RuCpEt(CO)2 adsorbed on hydroxylated monoclinic ZrO2(-111), with 4.5 bridging OH per nm², molecular adsorption, coverage 0.75 nm⁻² by RPBE-D3//r2SCAN+rVV10 (remark: not checked against measurements) → adsorption energy E$_{ads}$ (negative = exothermic) -0.74 eV
electron-induced fragmentation of a free Cu(NH$_{2}$) molecule into a singly charged copper cation, neutral NH$_{2}$ and 2 outgoing electrons by B2GP-PLYP-D3(BJ)//ωB97X-D3(BJ) (remark: not checked against measurements) → 0 K thermochemical limit for the reaction 10.37 eV